Simulation summary

When an O atom (of a hydroxyl; neighbours In at 2.26 Å (which has 6 O), Zn at 2.34 Å (5 O), Zn at 2.42 Å (5 O), In at 2.64 Å (6 O); H at 0.968 Å; 0.97 Å from the defect) at interstitial H (charge -1; as a hydroxyl; nearest metals In at 2.5 Å, Zn at 2.6 Å, In at 2.7 Å, In at 2.7 Å and Zn at 2.8 Å) in amorphous In-Ga-Zn oxide (In:Ga:Zn = 1:2:1) is calculated with r2SCAN (remark: such values missed their lab check; a learned potential made the glass; it may ionize in a larger cell; metals trap two of the electrons, and in HSE06 such forms are almost never as stable as charge +1; includes a lasting rearrangement of the glass), the quadrupole coupling C_Q of ¹⁷O is -6.31 MHz and the field-gradient asymmetry η is 0.43.
When an O atom (bonded to 1 Ga and 2 Zn at 1.79 to 1.93 Å) in amorphous ternary oxide containing gallium and zinc in a mole ratio of 1 to 5 (defect-free quenched configuration #5) is calculated with LAK on r2SCAN geometries (remark: such values missed their lab check; a learned potential made the glass; the sign means little, as η is near 1), the quadrupole coupling C_Q of ¹⁷O is 3.41 MHz.
When an O atom (bonded to 1 In, 1 Ga and 1 Zn; 2.31 Å from the defect) at an O vacancy holding two H (charge +2; as one H on metal and a hydroxyl; the missing O was bonded to 2 In and 1 Ga; nearest metals In at 2.0 Å, In at 2.1 Å, Ga at 2.8 Å, Ga at 3.0 Å and Ga at 3.4 Å) in amorphous In-Ga-Zn-O (In:Ga:Zn = 3:2:1) is calculated with r2SCAN (remark: such values missed their lab check; a learned potential made the glass; the sign means little, as η is near 1), the quadrupole coupling C_Q of ¹⁷O is 5.00 MHz and the field-gradient asymmetry η is 0.99.
When an O atom (bonded to 3 In and 1 Zn; 2.44 Å from the defect) at an O vacancy (charge +2; the missing O was bonded to 3 In and 1 Zn; nearest metals In at 2.0 Å, Zn at 2.2 Å, In at 2.2 Å, In at 2.9 Å and Zn at 3.1 Å) in amorphous In-Ga-Zn oxide (In:Ga:Zn = 10:1:1) is calculated with HSE06 on r2SCAN geometries (remark: such values missed their lab check; a learned potential made the glass; includes a lasting rearrangement of the glass), the quadrupole coupling C_Q of ¹⁷O is -2.67 MHz.
We ran LAK on r2SCAN geometries on an O atom (bonded to 2 Ga and 2 Zn at 1.90 to 2.09 Å) in amorphous ternary oxide containing gallium and zinc in a mole ratio of 1 to 2 (defect-free quenched configuration #4) (remark: such values missed their lab check; a learned potential made the glass) and found that its quadrupole coupling C_Q of ¹⁷O is 2.32 MHz.
We ran r2SCAN on an O atom (bonded to 1 In and 2 Zn; 3.86 Å from the defect) at an O vacancy with one H 2.3 Å away (charge +1; as H on metal; the missing O was bonded to 1 In, 1 Ga and 1 Zn; the metals nearest to the vacant site are In at 2.1 Å, Zn at 2.4 Å, Ga at 3.3 Å, In at 3.5 Å and Zn at 3.7 Å) in InGaZnO4 in a low-density amorphous state at 5.24 g/cm³ (remark: such values missed their lab check; a learned potential made the glass; includes a lasting rearrangement of the glass) and found that its quadrupole coupling C_Q of ¹⁷O is 2.57 MHz and its field-gradient asymmetry η is 0.59.
We ran LAK on r2SCAN geometries on an O atom (bonded to 2 In and 2 Zn; 2.68 Å from the defect) at interstitial H (charge +1; as a hydroxyl; nearest metals Zn at 2.2 Å, Zn at 2.3 Å, Zn at 2.4 Å, Zn at 2.5 Å and Zn at 2.6 Å) in amorphous ternary oxide containing indium and zinc in a mole ratio of 1 to 5 (remark: such values missed their lab check; a learned potential made the glass) and found that its quadrupole coupling C_Q of ¹⁷O is -2.73 MHz.
We ran HSE06 on r2SCAN geometries on an O atom (bonded to 2 Ga and 1 Zn; 3.12 Å from the defect) at interstitial H (charge -1; as H on metal; nearest metals Ga at 1.5 Å, Zn at 2.2 Å, Ga at 2.7 Å, Ga at 3.0 Å and Ga at 3.3 Å) in amorphous ternary oxide containing gallium and zinc in a mole ratio of 5 to 1 (remark: such values missed their lab check; a learned potential made the glass; usually not the lowest form at this charge; includes a lasting rearrangement of the glass) and found that its quadrupole coupling C_Q of ¹⁷O is 4.87 MHz.
We ran HSE06 on r2SCAN geometries on an O atom (bonded to 3 In; to 4 In without the defect; 2.58 Å from the defect) at an O vacancy holding one H (charge +1; as H on metal; the missing O was bonded to 2 In and 1 Zn; nearest metals Zn at 1.9 Å, In at 2.2 Å, In at 2.6 Å, Zn at 2.7 Å and In at 3.3 Å) in amorphous ternary oxide containing indium and zinc in a mole ratio of 5 to 1 (remark: such values missed their lab check; a learned potential made the glass; includes a lasting rearrangement of the glass) and found that its quadrupole coupling C_Q of ¹⁷O is 5.72 MHz.
When an O atom (bonded to 1 Ga and 2 Zn at 1.81 to 1.89 Å) in amorphous Ga-Zn oxide (Ga:Zn = 2:1) (defect-free, quenched sample 6) is calculated with LAK on r2SCAN geometries (remark: such values missed their lab check; a learned potential made the glass), the quadrupole coupling C_Q of ¹⁷O is 3.42 MHz.
We ran r2SCAN on an O atom (bonded to 3 In and 1 Zn; 2.65 Å from the defect) at an O vacancy holding one H (charge -1; as H on metal; the missing O was bonded to 1 Ga and 2 Zn; nearest metals Zn at 1.6 Å, Ga at 1.6 Å, Zn at 2.6 Å, Zn at 2.7 Å and Zn at 3.4 Å) in amorphous In-Ga-Zn-O (In:Ga:Zn = 2:1:1) (remark: such values missed their lab check; a learned potential made the glass; it may ionize in a larger cell; metals trap two of the electrons, and in HSE06 such forms are almost never as stable as charge +1) and found that its quadrupole coupling C_Q of ¹⁷O is 3.85 MHz and its field-gradient asymmetry η is 0.19.
When an O atom (bonded to 1 In and 2 Ga; 3.86 Å from the defect) at interstitial H (charge -1; as H on metal; nearest metals In at 1.8 Å, In at 2.0 Å, Ga at 2.8 Å, Ga at 2.8 Å and In at 3.2 Å) in amorphous ternary oxide containing indium and gallium in a mole ratio of 1 to 5 is calculated with LAK on r2SCAN geometries (remark: such values missed their lab check; a learned potential made the glass; usually not the lowest form at this charge; includes a lasting rearrangement of the glass), the quadrupole coupling C_Q of ¹⁷O is 6.12 MHz.
We ran LAK on r2SCAN geometries on an O atom (bonded to 2 In and 2 Ga at 1.96 to 2.26 Å) in amorphous ternary oxide containing indium and gallium in a mole ratio of 3 to 1 (defect-free quenched configuration #5) (remark: such values missed their lab check; a learned potential made the glass; the sign means little, as η is near 1) and found that its quadrupole coupling C_Q of ¹⁷O is -2.60 MHz.
We ran r2SCAN on an O atom (bonded to 2 Ga and 2 Zn; to 2 Ga and 1 Zn without the defect; 3.93 Å from the defect) at interstitial H (charge +1; as a hydroxyl; nearest metals Ga at 2.4 Å, Ga at 2.4 Å, Zn at 2.5 Å, Zn at 2.6 Å and Zn at 2.9 Å) in amorphous Ga-Zn oxide (Ga:Zn = 1:1) (remark: such values missed their lab check; a learned potential made the glass) and found that its quadrupole coupling C_Q of ¹⁷O is 2.51 MHz and its field-gradient asymmetry η is 0.63.
When an O atom (bonded to 1 In, 1 Ga and 1 Zn; 2.76 Å from the defect) at an O vacancy holding one H (charge -1; as H on metal; the missing O was bonded to 1 In and 2 Zn; nearest metals Zn at 1.2 Å, In at 1.8 Å, Zn at 2.0 Å, Zn at 3.2 Å and Zn at 3.3 Å) in amorphous In-Ga-Zn-O (In:Ga:Zn = 2:1:3) is calculated with r2SCAN (remark: such values missed their lab check; a learned potential made the glass; it may ionize in a larger cell; metals trap two of the electrons, and in HSE06 such forms are almost never as stable as charge +1), the quadrupole coupling C_Q of ¹⁷O is 4.53 MHz and the field-gradient asymmetry η is 0.59.
When an O atom (bonded to 2 In and 2 Zn; 3.42 Å from the defect) at an O vacancy holding one H (charge +1; as H on metal; the missing O was bonded to 3 In; nearest metals In at 2.0 Å, In at 2.3 Å, In at 2.4 Å, In at 3.1 Å and In at 3.2 Å) in amorphous ternary oxide containing indium and zinc in a mole ratio of 2 to 1 is calculated with HSE06 on r2SCAN geometries (remark: such values missed their lab check; a learned potential made the glass; the structure isn't a minimum in HSE06), the quadrupole coupling C_Q of ¹⁷O is -1.93 MHz.
We ran r2SCAN on an O atom (bonded to 2 In, 1 Ga and 1 Zn; 3.33 Å from the defect) at an O vacancy holding one H (charge -1; as H on metal; the missing O was bonded to 1 In and 2 Ga; nearest metals In at 1.8 Å, Ga at 1.8 Å, Ga at 2.4 Å, Zn at 2.8 Å and In at 2.9 Å) in amorphous In-Ga-Zn-O (In:Ga:Zn = 2:3:1) (remark: such values missed their lab check; a learned potential made the glass; metals trap two of the electrons, and in HSE06 such forms are almost never as stable as charge +1) and found that its quadrupole coupling C_Q of ¹⁷O is -2.89 MHz and its field-gradient asymmetry η is 0.79.
We ran r2SCAN on an O atom (bonded to 3 Ga; 3.65 Å from the defect) at an O vacancy holding two H (charge +2; as one H on metal and a hydroxyl; the missing O was bonded to 1 In, 1 Ga and 1 Zn; nearest metals Ga at 2.1 Å, Zn at 2.2 Å, In at 2.7 Å, Ga at 2.8 Å and Zn at 3.1 Å) in amorphous In-Ga-Zn-O (In:Ga:Zn = 1:4:1) (remark: such values missed their lab check; a learned potential made the glass) and found that its quadrupole coupling C_Q of ¹⁷O is 4.60 MHz and its field-gradient asymmetry η is 0.70.
We ran r2SCAN with semicore states on an O atom (bonded to 1 In and 2 Ga at 1.83 to 2.08 Å) in amorphous ternary oxide containing indium and gallium in a mole ratio of 1 to 1 (defect-free quenched configuration #6) (remark: such values missed their lab check; a learned potential made the glass) and found that its quadrupole coupling C_Q of ¹⁷O is 5.54 MHz.
We ran r2SCAN on an O atom (neighbours Ga at 1.81 Å (which has 4 O), Ga at 1.90 Å (4 O), In at 2.13 Å (6 O); 3.4 Å from the defect) at an O vacancy (charge 0; the missing O was bonded to 1 In and 2 Ga; nearest metals In at 1.5 Å, Ga at 1.9 Å, In at 3.2 Å, Ga at 3.2 Å and Ga at 3.4 Å) in amorphous ternary oxide containing indium and gallium in a mole ratio of 2 to 1 (remark: such values missed their lab check; a learned potential made the glass; includes a lasting rearrangement of the glass) and found that its quadrupole coupling C_Q of ¹⁷O is 5.38 MHz and its field-gradient asymmetry η is 0.64.
We ran HSE06 on r2SCAN geometries on an O atom (of a hydroxyl; neighbours Ga at 1.96 Å (which has 5 O), In at 2.17 Å (4 O); H at 0.978 Å; 0.98 Å from the defect) at interstitial H (charge -1; as a hydroxyl; nearest metals Ga at 2.4 Å, In at 2.8 Å, Ga at 2.9 Å, Ga at 3.1 Å and Ga at 3.4 Å) in amorphous ternary oxide containing indium and gallium in a mole ratio of 1 to 2 (remark: such values missed their lab check; a learned potential made the glass; metals trap two of the electrons, and in HSE06 such forms are almost never as stable as charge +1; the sign means little, as η is near 1) and found that its quadrupole coupling C_Q of ¹⁷O is 6.18 MHz and its field-gradient asymmetry η is 0.93.
When an O atom (bonded to 1 In and 3 Zn; 2.02 Å from the defect) at interstitial H (charge +1; as a hydroxyl; nearest metals Zn at 2.2 Å, Zn at 2.3 Å, Zn at 2.5 Å, Zn at 2.7 Å and Zn at 2.7 Å) in amorphous In-Zn oxide (In:Zn = 1:3) is calculated with LAK on r2SCAN geometries (remark: such values missed their lab check; a learned potential made the glass), the quadrupole coupling C_Q of ¹⁷O is -2.00 MHz.
When an O atom (bonded to 2 In and 2 Zn; 3.42 Å from the defect) at an O vacancy with one H 3.3 Å away (charge -1; as H on metal; the missing O was bonded to 2 In and 2 Zn; the metals nearest to the vacant site are In at 1.6 Å, Zn at 1.8 Å, Zn at 2.0 Å, Zn at 2.3 Å and Zn at 3.6 Å) in amorphous In-Ga-Zn oxide (In:Ga:Zn = 5:1:6) is calculated with HSE06 on r2SCAN geometries (remark: such values missed their lab check; a learned potential made the glass; it may ionize in a larger cell; metals trap two of the electrons, and in HSE06 such forms are almost never as stable as charge +1), the quadrupole coupling C_Q of ¹⁷O is 1.20 MHz.
We ran LAK on r2SCAN geometries on an O atom (bonded to 3 Ga at 1.88 to 1.92 Å) in a-Ga2O3 (defect-free quenched configuration #6) (remark: such values missed their lab check; a learned potential made the glass) and found that its quadrupole coupling C_Q of ¹⁷O is 5.92 MHz.